formula  symmetry  method  result
BaGa2  Imma  r2SCAN meta-GGA  per-atom electron population of the occupied Ba(5p) states 5.9; Ba 5p-band center vs. E$_F$ (occupied states) -14.05 eV; per-atom electron population of the occupied Ga(4s) states 1.3; Ga 4s-band center vs. E$_F$ (occupied states) -6.23 eV; per-atom electron population of the occupied Ga(4p) states 2.5; Ga 4p-band center vs. E$_F$ (occupied states) -2.53 eV
monoclinic Zr$_2$Ti$_3$Nb$_2$  C2/m  r2SCAN meta-GGA  absolute value of eQV_zz/h at the niobium nucleus 13.2 MHz; highest Nb NQR frequency 2.07 MHz
D019 Ti3In  P63/mmc  r2SCAN meta-GGA  spectral extent of optical hyperbolicity 0.00 eV; ⟨ε$_2$^inter⟩ (800–2500 nm) 47
monoclinic Zr$_3$Cu$_2$Al$_4$  C2/m  r2SCAN meta-GGA  real permittivity ε′ at 633 nm 3.2; dielectric loss factor ε″ at 633 nm wavelength 17